{"formula": "a-InGaZnO4 model prepared by cooling at 270 K/ps", "case": "O atom (neighbours Ga at 1.82 Å (which has 4 O), Zn at 1.93 Å (4 O), In at 2.11 Å (4 O); 2.73 Å from the defect) at an O vacancy (charge +1; the missing O was bonded to 1 In and 3 Zn; nearest metals In at 1.8 Å, Zn at 2.2 Å, Zn at 2.4 Å, Zn at 2.5 Å and Ga at 3.5 Å)", "xc": "HSE06 on r²SCAN geometries", "remark": "not checked against measurements; a learned potential made the glass; it may ionize in a larger cell; this form is never the stable one in HSE06", "isotropic hyperfine interaction constant of the ¹⁷O nucleus [MHz]": -88.0, "¹⁷O HFC tensor principal value of least magnitude [MHz]": -77.0, "intermediate-magnitude principal value of the ¹⁷O hyperfine tensor [MHz]": -78.0, "¹⁷O HFC tensor principal value of greatest magnitude [MHz]": -108}
{"formula": "NBN_ads on iridium (111)", "xc": "rev-vdW-DF2", "d(N_ads–Ir_surf), shortest [Å]": 2.03, "d(B_ads–Ir_surf), shortest [Å]": 2.19, "longest N-B bond length in the adsorbate [Å]": 1.41}
{"formula": "α-cristobalite SiO2(101) with 2.4 OSiMe3 and 2.4 OH per nm²", "case": "C atom (in a molecule with no bond to the surface; bonded to H and 2 O) of intact adsorbed HCOOH, coverage 0.61 per nm²", "xc": "PBEsol ΔSCF on r²SCAN+rVV10 geometries", "remark": "its lab check passed, but had no case like this; one of several forms of this termination; at best metastable, as a reacted form is lower; less sure, as electrons probably drifted into a level that the hole pulls down", "BE(C 1s) relative to E_vac of the surface prior to adsorption (single-line experimental calibration) [eV]": 294.17}
{"formula": "gaseous SiCpH2", "case": "name: (cyclopentadienyl)dihydridosilicon", "xc": "ωB97X-D3(BJ)", "Si Hirshfeld charge [e]": 0.22, "sum of Hirshfeld atomic charges over the C5H5 ligand [e]": -0.07, "Hirshfeld charge of each terminal hydrogen attached directly to the central silicon [e]": -0.08, "Si Hirshfeld spin population": 0.77, "Hirshfeld spin population ρ_s(Cp)": 0.13, "Hirshfeld spin on each terminal H bound directly to the central Si": 0.05}
{"formula": "the 180° domain wall on (10-10) in wurtzite AgI", "case": "the zigzag inversion boundary IDB*, at +3% biaxial strain across the polar axis", "xc": "LDA on r²SCAN+rVV10 geometries", "remark": "not checked against measurements", "domain wall formation energy per unit area [mJ/m²]": 18.1, "domain-wall migration barrier per unit area [mJ/m²]": 86.1}
{"formula": "gas-phase dissociative electron attachment e⁻ + SnMe3(NC4H8) → SnMe3⁻ + NC4H8", "case": "ligand: pyrrolidino", "xc": "PBE0-D3(BJ)//ωB97X-D3(BJ)", "remark": "not checked against measurements", "E_th (thermochemical, 0 K) [eV]": 1.06}
{"formula": "freestanding (101)-oriented HfO2 thin film 4 cation layers thick, cut from the ferroelectric orthorhombic Pca2_1 phase", "case": "polar axis c, with 1 × (OH⁻ added on the positive face and H⁺ added on the negative face) per 36 Å² cell", "xc": "r²SCAN+rVV10", "remark": "not checked against measurements; sensitive to the arrangement of H; the k-mesh can miss a band edge", "electron affinity from the bulk CBM at the positive polar surface [eV]": 1.54, "electron affinity from the bulk CBM at the negative polar surface [eV]": 1.67}
{"formula": "the reaction RhCl(PF3)* → RhCl* + PF3* on Al/Rh-terminated RhAl(110)", "xc": "harmonic transition-state theory on r²SCAN+rVV10//rev-vdW-DF2", "remark": "the same calculation in rev-vdW-DF2 missed its lab check on barriers", "log10 of the forward rate constant in s⁻¹ at 200 °C": 4.1, "log10 of the forward rate constant in s⁻¹ at 300 °C": 5.6, "log10 of the forward rate constant in s⁻¹ at 400 °C": 6.7, "300 °C reverse rate constant per site at unit coverages, log10(k/s⁻¹)": 7.6}
{"formula": "reaction Ni(Cp)* → Ni* + (Cp)* on Al/Ni-terminated NiAl(110) precovered with 12.8 Al per nm²", "case": "0.94 nm² cell", "xc": "harmonic transition-state theory on optB88-vdW//rev-vdW-DF2", "remark": "the same calculation in rev-vdW-DF2 missed its lab check on clean surfaces' barriers; the surface itself rearranges; the barrier may be too high, as the path starts above the reactants' lowest state; the saddle is mainly another motion than the bond's breaking", "300 °C reverse rate constant per site at unit coverages, log10(k/s⁻¹)": 3.0}
{"formula": "Hf-alloyed SrTiO3 perovskite with 1 Hf on the Ti sublattice per 4 formula units", "case": "(111) film at +2% biaxial strain, space group P1, pseudocubic axes a ≤ b ≤ c, single domain at 0 K and fixed strain", "xc": "LDA", "remark": "the same calculation in r2SCAN+rVV10 missed its lab check; for one orientation of the dopants; the cell is polar, so this may be a frozen ferroelectric's response; omits the quantum motion that keeps real SrTiO3 non-polar", "isotropic average of the static dielectric tensor": 83.9, "static dielectric constant perpendicular to the film": 97.4, "static dielectric tensor component ε_aa": 103, "static κ along the b axis": 99.1, "static ε_r along c": 49.7}
{"formula": "CH2N(ads) → CH2(ads) + N(ads) on TiSi(210) (Si termination, b < c < a setting)", "xc": "rev-vdW-DF2", "remark": "not checked against measurements", "reaction energy at infinite separation of the adsorbed species [eV]": -0.38}
{"formula": "4H-SiC", "sg": "P63mc", "case": "P on C's site next to interstitial H, 4H polytype, charge +1, spin 1/2, on the hexagonal site of C, about Cs symmetry, nucleus: Si with 3 C at 1.85 Å and 1 P at 2.15 Å, 2.48 Å from the atom with the most spin, mean of 2 alike", "xc": "r²SCAN on HSE06 geometries", "remark": "this charge is never the stable one", "∫(ρ↑ − ρ↓) dV over the atom's Voronoi cell [electrons]": 0.015}
{"formula": "reaction RhCl(PF3)(g) + e⁻ → RhCl(g) + PF3⁺(g) + 2e⁻", "xc": "PBE0-D3(BJ)//ωB97X-D3(BJ)", "remark": "not checked against measurements; a ground state's spin is unsure", "E_th (thermochemical, 0 K) [eV]": 13.09}
{"formula": "Si0.5Ge0.5(100)-2×1 capped with one H per dimer atom", "case": "etch step (*Ge)(*GeH)(*Si)SiH + F2(g) → (*Ge)(*Si)SiHF + *GeHF (F2 breaking the Si-Ge dimer bond), at a site where one Si atom starts bonded to H at 1.49, Si at 2.36, Ge at 2.40, Ge at 2.45 Å, 1.22 nm² cell", "xc": "RPBE//r²SCAN+rVV10", "remark": "not checked against measurements; one random arrangement of the alloy", "energy change from the separated reactants to the product [eV]": -6.24, "E_rxn at the lowest-energy site found, separated reactants → product [eV]": -6.36}
{"formula": "gas-phase dissociation cod → C8H11 (SMILES [CH]1/C=C\\CC/C=C\\C1) + H", "case": "parent molecule: 1,5-cyclooctadiene", "xc": "r²SCAN-D4//ωB97X-D3(BJ)", "remark": "not checked against measurements", "bond dissociation energy D_0 [eV]": 3.30}
{"formula": "MoF6 adsorbed on bare θ-TaN(0001), ending in Ta", "case": "coverage 1.12 per nm², intact", "xc": "r²SCAN+rVV10", "remark": "this method missed its lab check; partly dissociated, with a bond stretched by over 18%; the surface is metastable, as it has a lower form; at best metastable, as a reacted form is lower in r2SCAN+rVV10", "E_slab+ads − E_slab − E_ads,free [eV]": -4.23}
{"formula": "gaseous Ru(CO)4(OH2)", "xc": "PBE0-D3(BJ)", "permanent dipole moment [D]": 4.53, "energy of the highest-lying occupied molecular orbital [eV]": -6.38, "calculated H-L gap [eV]": 4.05, "zero-point vibrational energy [kJ/mol]": 152.5, "entropy at 298 K and standard pressure [J/(mol K)]": 464, "ω of the strongest IR band (harmonic) [cm⁻¹]": 2058}
{"formula": "gas-phase dissociative ionization e⁻ + HfCp(NMe2) → Hf(NMe2) + Cp⁺ + 2 e⁻", "xc": "B2GP-PLYP-D3(BJ)//ωB97X-D3(BJ)", "remark": "not checked against measurements", "E_th (thermochemical, 0 K) [eV]": 12.44}
{"formula": "hydrogen transfer from adsorbed SiH2I2 to the Si-terminated (10-11) surface of hexagonal MoSi2 to form adsorbed SiHI2", "xc": "harmonic transition-state theory on optB88-vdW//rev-vdW-DF2", "remark": "the same calculation in rev-vdW-DF2 missed its lab check on barriers; the surface itself rearranges; an adsorbate has partly split; the saddle is mainly another motion than the bond's breaking; further bonds break past the saddle", "300 °C reverse rate constant per site at unit coverages, log10(k/s⁻¹)": 2.0}
{"formula": "a-Ga-Zn-O (Ga:Zn = 1:5) containing an O_i defect", "case": "at a site where it rests at charge 0 as a peroxide ion, with O bonded to Zn at 1.99 Å, Zn at 2.02 Å, and O bonded to Zn at 2.05 Å, Zn at 2.12 Å, Fermi level at the conduction band minimum, against ½O2", "xc": "DD-PBE0", "remark": "a learned potential made the glass; not checked against measurements, and a related check on crystals missed; one site in one model", "E_f (q = 0) [eV]": 0.63, "E_f (q = -2) [eV]": -2.74}
{"formula": "Rh", "sg": "Fm-3m", "case": "(335) surface, unreconstructed, vicinal to (111)", "expt.": "Rh (Fm-3m): work function = 4.6 eV (photoelectric)", "xc": "RPBE on rescaled PBEsol geometries", "remark": "not checked against measurements", "vacuum work function [eV]": 4.74}
{"formula": "(0001)-oriented wurtzite Zn0.67Mg0.33O between short-circuited niobium-terminated NbN(111) electrodes", "case": "8 cation planes thick, ordered alloy with zigzag chains of the rarer cation, rock-salt NbN strained to fit the film, single domain", "xc": "r²SCAN+rVV10", "remark": "not checked against measurements; an interface reacted", "out-of-plane strain at the film center relative to bulk with the same in-plane lattice parameters [%]": -0.4}
{"formula": "the aqueous cleavage of the Si-N bond of Si(NHSiH3)2(OH)-NHSiH3 (a cluster model of silicon nitride) by water (helped by H3PO4)", "case": "3 further explicit waters, etchant at 1 mol/L, associative path", "xc": "r²SCAN-D4/SMD//B3LYP-D4", "remark": "this method missed its lab check; the change with temperature is unreliable; ωB97M-V's Si-N barriers are far below those from measured etch rates", "log10 of the Eyring rate constant per bond (s⁻¹) at 80 °C and 1 M etchant": 2.9, "log10 of the Eyring rate constant per bond (s⁻¹) at 160 °C and 1 M etchant": 2.5}
{"formula": "Si dangling bond back-bonded to three Si atoms near the Si2N2O/Si(001) interface", "case": "1.0 Å into the Si from interface 2, total charge 0, reaction: Si• + H2 → Si-H + H", "xc": "LC-ωPBE + transition-state theory with a kT/h prefactor", "remark": "one path at one site in one model; the released atom ends up bonded, not free; an end point may not be fully relaxed; the same calculation in HSE06 missed its lab check", "log10(k_f/s⁻¹) with zero-point energy correction at 125 °C": 4.4, "log10(k_f/s⁻¹) with zero-point energy correction at 400 °C": 8.1}